At the RPBE level, Ar at the coincidence interface of Mo(001) with TiN(001) (one solute atom per 0.79 nm², matched at 8:9 surface cells, rotated by 45°, TiN strained by -0.7% and -0.7%) (remark: the same calculation in r2SCAN missed its lab check; an idealized interface, with no sites tried inside the TiN; a lower, rearranged form isn't counted) shows a Rice-Wang embrittlement energy per solute atom, signed negative for embrittlers and positive for cohesion enhancers, solute ending up on the Mo fracture surface of -4.87 eV. According to DFT-r2SCAN, Al at the coincidence interface of Ir(111) with Ti(0001) (one solute atom per 1.02 nm², matched at 16:13 surface cells, rotated by 13.9°, Ti strained by 2.7% and 2.7%) (remark: this method missed its lab check; an idealized interface, with no sites tried inside the Ti; the interface's composition is only metastable; a lower structure may exist; the conductor would break within itself first) has a Rice-Wang embrittlement energy per solute atom, signed negative for embrittlers and positive for cohesion enhancers, solute ending up on the Ti fracture surface of 1.77 eV and a change in work of separation per area for cleavage that leaves the solute on titanium of 0.28 J/m^2. At the DFT-PBEsol level, Mn at the Σ9 (221)[1-10] symmetric tilt grain boundary in bcc Mo (one solute atom per 0.89 nm²) (remark: only its sign in r2SCAN was checked against measurements) shows a Rice-Wang change in work of separation per solute atom, solute at its most stable site on either fracture surface (negative if embrittling) of 0.71 eV. According to DFT-PBEsol, Os at the Cu(111)/β-Si$_{3}$N$_{4}$(0001) coincidence interface (1 solute per 0.50 nm², 9:1 surface unit cell match, twist angle 0°, Si$_{3}$N$_{4}$ strain -0.3% and -0.3%) (remark: the same calculation in r2SCAN missed its lab check; an idealized interface, with no sites tried inside the Si3N4; the conductor would break within itself first; the fracture surfaces are metastable; includes a transfer of charge that parted faces wouldn't have) has a ΔW$_{sep}$ per solute atom (Rice-Wang), solute on the Si$_{3}$N$_{4}$ fracture surface, negative for embrittlement of 1.47 eV.